Calculated properties

Compound & Case & Functional & Remark & Result \\
\hline
otherwise H-covered Si(110) & band of the bend of SiH bonded to three Si (4 modes per cell) at the reacting site before the step SiH3Cl(g) → SiH3* + Cl* (at two bonded surface atoms (bare Si and bare Si)), 1.3 nm² cell & rev-vdW-DF2 & not checked against measurements & infrared intensity (per cell, field normal to the surface) 2.2 km/mol \\
baddeleyite (zirconia) & Ag on the Zr site ($\mathrm{Ag_{Zr}}$), in its lowest form at each charge & DD-r²SCAN & not checked against measurements & transition level above valence band (-1/-2) 2.36 eV; pressure coefficient of the transition level's height above the valence band (-1/-2) 28 meV/GPa; pressure coefficient of the transition level's depth below the conduction band (-1/-2) -26 meV/GPa \\
oxygen interstitial (O_i) in a-In-Ga-Zn-O with In:Ga:Zn = 2:1:1 & at a site where it rests at charge 0 as a peroxide ion, with O bonded to In at 2.19 Å, In at 2.19 Å, and O bonded to Zn at 1.94 Å, Zn at 2.04 Å & HISS & a learned potential made the glass; not checked against measurements, and a related check on crystals missed; one site in one model & transition level below conduction band (0/-2) 1.31 eV; transition level above valence band (0/-2) 1.96 eV \\
gaseous NbCl3 & name: niobium trichloride & B2GP-PLYP-D3(BJ)//ωB97X-D3(BJ) & not checked against measurements & vertical ionization energy 8.11 eV; adiabatic ionization energy 7.90 eV; vertical electron affinity 1.74 eV; adiabatic electron affinity 2.05 eV; anion vertical detachment energy 2.35 eV \\
amorphous HfO2 with 6.7 OH per nm² & surface O atom (bonded to H and Hf, and to Hf of the adsorbate; level with the adsorbate-free surface's top heavy atom; one of 2 alike) beside reacted Hf(NMe2)4 (turned into C8H25HfN4 (with H from the slab, on Hf and O)), coverage 0.84 per nm² & r²SCAN+rVV10 & one small patch, and a learned potential made the glass; other products may be lower & bond length O-H 0.97 Å; bond length O-Hf 2.16 Å; bond length O-Hf (to the adsorbate) 2.17 Å \\
Ta solutes at the symmetric Σ11 (113)[1$\bar{1}$0] tilt boundary in fcc Cu & substituting for Cu, 3.14 solute atoms per nm² & r²SCAN + Landauer transport & this method missed its lab check on pure metals' clean boundaries; may not be converged & specific resistance added to the clean boundary's 0.842 fΩ m²; specific resistance 0.907 fΩ m²; mean electron reflection probability 50.7 %; Landauer conductance per area 0.5588 ×10¹⁵ S/m² \\
gas-phase reaction Rh(MeCp)(C2H4)2 + NH3 → Rh(NH2)(C2H4)2 + MeCpH & - & PBE0-D3(BJ) & - & magnitude of the transition state's imaginary frequency 376 cm-1; N-H distance in the transition state (breaking bond) 1.647 Å; Rh-C distance in the transition state (breaking bond) 3.353 Å; C-H distance in the transition state (forming bond) 1.186 Å; Rh-N distance in the transition state (forming bond) 2.022 Å \\
wurtzite-type AlN with magnesium substituted on 16.7% and zirconium on 16.7% of the cation sites & (0001) film at +1% biaxial strain, one quasi-random Al32Mg8Zr8N48 cell & DFT (PBEsol) & not checked against measurements & longitudinal sound speed along c at open circuit 8.20 km/s \\